Within transition-state theory on HSE06-D3(BJ)//r2SCAN+rVV10, the reaction O-[C4H12NSi]* + HfCl4 → O-HfCl3* + [C4H12NSi]Cl at a full inhibitor layer of bis(dimethylamino)dimethylsilane (bound by SiMe2(NMe2)2 + H* → SiC4H12N* + C2H7N; 1.8 per nm²), less one molecule per cell, on amorphous Al2O3 with 7.2 OH/nm² (1.11 nm² supercell, gas pressure 10 Pa) (remark: not checked against measurements; an unconfirmed saddle; one patch of a glass that a learned potential made; the slab has a lower form; with estimated vibrations) is found to have a lg(k/s⁻¹) for the reaction starting from the adsorbed state, 250 °C of -13.8.
Within transition-state theory on rev-vdW-DF2//r2SCAN+rVV10, the reaction Hf(OiPr)4 → C12H27HfO4* + H* (by C-H scission; Hf(OiPr)4 = tetraisopropoxohafnium) at a full inhibitor layer of acetylacetone (enol) (bound by Hacac → C5H7O2* + ½ H2; 2.7 per nm²) on clean (111) surface of copper (1.48 nm² supercell, gas pressure 10 Pa) (remark: not checked against measurements; an unconfirmed saddle; the inhibitors move aside, over an unknown barrier; with estimated vibrations) is found to have a lg(k/s⁻¹) for the reaction starting from the adsorbed state, 250 °C of 3.5.
The reaction N-H* + MoCl5 → N-MoCl4* + HCl at a full inhibitor layer of benzenethiol (bound by PhSH + NH2* → C6H5S* + NH3; 3.4 per nm²) on amorphous Si3N4 with 4.3 NH2 and 4.3 NH per nm² (1.16 nm² cell, gas at 10 Pa) was studied in transition-state theory on rev-vdW-DF2//r2SCAN+rVV10 (remark: not checked against measurements; its edge-sharing tetrahedra may be unusually reactive; one patch of a glass that a learned potential made; the slab has a lower form; with estimated vibrations), where its lg(k/s⁻¹) for the reaction starting from the adsorbed state, 400 °C equals -8.1.
Within transition-state theory on rev-vdW-DF2//r2SCAN+rVV10, the reaction HfCp2Me2 → Hf(C5H5)2Me* + Me* (HfCp2Me2 = bis(cyclopentadienyl)dimethylhafnium) at a full inhibitor layer of acetic acid (bound by AcOH → C2H3O2* + ½ H2; 7.4 per nm²) on clean (110) surface of tungsten (1.48 nm² supercell, gas pressure 10 Pa) (remark: not checked against measurements; from a constrained structure, not a true saddle; with estimated vibrations) is found to have a lg(k/s⁻¹) for the reaction starting from the adsorbed state, 250 °C of -58.2.